Calculations on pyrite-type RhSe2 with DFT (PBE) yield a heat of formation of -0.40 eV per atom.
Calculations on W substituting for Re in cubic Cs2ReCl6 [Fm-3m, cubic] (1 in 4) with DFT (PBEsol) yield a ΔE_sub of -0.66 eV.
Calculations on a (001) slab of NiB (about 9 Å thick, with P for the outermost B) with DFT-LDA yield a DOS within ~0.2 eV of E_F of 0.315 states/eV per atom.
With DFT (PBE), we obtain for rhombohedral SrTiNi2Sb2 [R3m, rhombohedral] a cell parameter a of 4.316 Å, a lattice parameter c of 24.22 Å, a calculated density of 6.330 g/cm3, a mean nearest-neighbor separation of 2.562 Å and a closest atom–atom distance of 2.282 Å.
Calculations on orthorhombic RbO [Immm, orthorhombic] with HSE06@PBE yield a theoretical band-gap energy of 3.51 eV.
With PBEsol0, we obtain for sulvanite Cu3NbS4 [P-43m, cubic] a theoretical largest eigenvalue gap in the neighborhood of the Fermi level of 3.308 eV and a theoretical energy gap between occupied and unoccupied states of 3.308 eV.
With r2SCAN meta-GGA, we obtain for monoclinic LaLuO3 (100) [P21/m, monoclinic] (11.9 Å film) a surface energy of 0.84 J m-2.
With r2SCAN meta-GGA, we obtain for cubic MnCo [Pm-3m, cubic] a total magnetic moment per atom of 2.03 μB/atom.
Calculations on monoclinic MgCd2HgSe4 (010) [Cm, monoclinic] (10.7 Å film) with AM05 yield an E_vac − E_VBM of 5.76 eV.
Calculations on Na2SO4-V (001) (15.4 Å film) with DFT (PBE) yield a theoretical band-gap energy of 4.93 eV.
Calculations on neutral Li at an interstitial site in trigonal Sn2GeSi [P3m1, trigonal] (36-atom cell) with DFT (PBE) yield a DOS within ~0.4 eV of E_F of 0.291 states/eV per atom.
With HSE06 hybrid DFT, we obtain for the (100) surface of Sc2GaN3 [Cmc21] (10.7 Å film) an electron affinity (EA) of 1.57 eV.
With DFT (PBEsol), we obtain for Zn substituting for Ni in Fe2Ni [Immm] (1 in 9) a ΔE_sub of 0.11 eV.
Calculations on a neutral Co vacancy defect in rhombohedral CoNiSi4 [R-3m, rhombohedral] (24-atom cell, from the pure elements) with DFT (PBEsol) yield an E_form of 3.11 eV.
With PET-OMAD-S (machine-learned potential), we obtain for a neutral Hf vacancy (4-fold site) in Hf8C5 [R-3m] (26-atom cell, C-rich) an E_form of 4.32 eV.
Calculations on the (110) surface of 3C-SiC [F-43m] (10.8 Å film, hydrogen-capped) with HSE06 hybrid DFT yield a theoretical band-gap energy of 2.75 eV. As measured, bulk SiC (3C, F-43m) has a band gap of 2.36 eV (approximate).
With r2SCAN meta-GGA, we obtain for orthorhombic Hf8Zr4Al3Ga [Fmm2, orthorhombic] an average bond length from Ga to its 12 closest atoms of 3.078 Å.
With DFT (PBE), we obtain for rhombohedral Zn5S3Se2 (11-20) [R3m, rhombohedral] (3.9 Å film) an electron affinity (EA) of 2.87 eV.
Calculations on a neutral O vacancy defect in spinel CdIn2O4 (28-atom cell, from the pure elements) with r2SCAN meta-GGA (remark: doubtful: it includes the strain energy of another functional's geometry) yield an E_form of 4.17 eV.
With r2SCAN meta-GGA, we obtain for a (110) slab of RuRhAl2 (about 10 Å thick, with Ge for the outermost Al) a WF of 4.81 eV.
Calculations on neutral antisite W on the Al sublattice in hexagonal W2AlN [P63/mmc, hexagonal] (32-atom cell, from the pure elements) with r2SCAN meta-GGA yield an E_form of 1.42 eV.
With DFT (PBEsol), we obtain for a neutral Ga vacancy defect in trigonal GaSb [P3m1, trigonal] (36-atom cell, Sb-rich) (remark: doubtful) an E_form of 1.60 eV.
With DFT (PBEsol), we obtain for monoclinic Cd3HgTe4 (010) [Cm, monoclinic] (4.6 Å film) an E_vac − E_VBM of 5.46 eV.
With rev-vdW-DF2, we obtain for a sheet of PbBrI [R3m] (1 layer) (remark: doubtful) an E_vac − E_VBM of 6.73 eV.